gaseous Sc(SH)2, name: bis(sulfanyl)scandium / ωB97X-D3(BJ) / Hirshfeld charge on Sc: 0.53 e / Hirshfeld charge on each SH ligand: -0.26 e / Hirshfeld spin population on the Sc atom: 0.94 / Hirshfeld spin population on each sulfanyl ligand: 0.03
gaseous ScMe⁺, doublet, cation of: methylscandium / ωB97X-D3(BJ) / Hirshfeld charge on Sc: 1.14 e / Hirshfeld charge of the methyl ligand: -0.14 e / Hirshfeld spin population on the Sc atom: 1.00 / Hirshfeld spin population of the methyl group: 0.00